DFT results

C15b NdMgNi₄ by DFT-r2SCAN → ΔHf -0.27 eV atom⁻¹
Bi1 In1 O6 Sr2 (No. 148) by DFT-r2SCAN → ΔHf -2.14 eV atom⁻¹
Ge1 Hf1 O6 Sn1 (No. 149) by DFT-r2SCAN → ΔHf -2.42 eV atom⁻¹
Cs2 P5 Rh3 Ru3 (No. 119) by r2SCAN+rVV10 → ΔHf -0.76 eV atom⁻¹
Be1 Co2 Si1 (No. 225) by DFT-r2SCAN → ΔHf -0.49 eV atom⁻¹
Br4 Cl2 In1 Tl1 (No. 5) by r2SCAN+rVV10 → ΔHf -0.93 eV atom⁻¹
Hf6CCl12 (R-3) by r2SCAN+rVV10 → ΔHf -1.90 eV atom⁻¹
chalcopyrite MgSnAs₂ by r2SCAN+rVV10 → ΔHf -0.40 eV atom⁻¹
As2 V1 Zr2 (No. 129) by r2SCAN+rVV10 → ΔHf -1.10 eV atom⁻¹
NaSrSb (P4/nmm) by DFT-r2SCAN → ΔHf -1.01 eV atom⁻¹
Pd2 Tl1 Tm3 Y2 (No. 121) by DFT-r2SCAN → ΔHf -0.65 eV atom⁻¹
CaSb2O6 (R3), no spin by DFT-r2SCAN → ΔHf -2.00 eV atom⁻¹
I1 La3 O4 (No. 123) by DFT-r2SCAN → ΔHf -3.46 eV atom⁻¹
BaAuAl (P63/mmc) by r2SCAN+rVV10 → ΔHf -0.55 eV atom⁻¹
Cs1 Ni3 Sn5 (No. 191) by DFT-PBE → ΔHf -0.23 eV atom⁻¹
B1 Li1 O2 (No. 122) by DFT-r2SCAN → ΔHf -2.55 eV atom⁻¹; vs experiment: B1 Li1 O2 (P21/c): formation enthalpy = -246 kcal/mol, or -2.667 eV/atom (polycrystal, 298 K, solution calorimetry)
BaNi2Si2 (Cmcm) by r2SCAN+rVV10 → ΔHf -0.59 eV atom⁻¹
Ir1 La1 Si1 (No. 109) by DFT-r2SCAN → ΔHf -1.03 eV atom⁻¹
Ba1 Cu1 P1 (No. 194) by DFT-r2SCAN → ΔHf -0.89 eV atom⁻¹
NaW4P5 (P63/mmc) by DFT-PBE → ΔHf -0.44 eV atom⁻¹
Er2 Ni1 Sn6 (No. 65) by DFT (LDA) → ΔHf -0.52 eV atom⁻¹
O5 Pb2 W1 (No. 12) by DFT-r2SCAN → ΔHf -1.87 eV atom⁻¹
Ga1 In1 Te5 (No. 82) by r2SCAN+rVV10 → ΔHf -0.29 eV atom⁻¹
YAcS2 (R-3m) by DFT-r2SCAN → ΔHf -2.26 eV atom⁻¹